LDA predicts that (La, Na) co-doped CaTiO3 perovskite (1 La and 1 Na on Ca sites per 8 f.u.) (lowest-energy configuration found, zero stress, space group Pm, pseudocubic axes with a ≤ b ≤ c) (remark: not checked against measurements; the perovskite cell's tilts and polarity may come from its cation order) has a mean interoctahedral B–X–B bond angle of 154.7 ° and a largest absolute difference between a cell angle and 90° of 0.8 °. PBEsol predicts that perovskite CaTiO3 with 4 Nd for Ca and 4 Al for Ti in 8 formula units (one quasi-random cell, stress-free, space group P1, pseudocubic axes a ≤ b ≤ c) (remark: not checked against measurements; the perovskite cell's tilts and polarity may come from its cation order) has a mean interoctahedral B–X–B bond angle of 158.2 ° and a largest absolute difference between a cell angle and 90° of 0.2 °.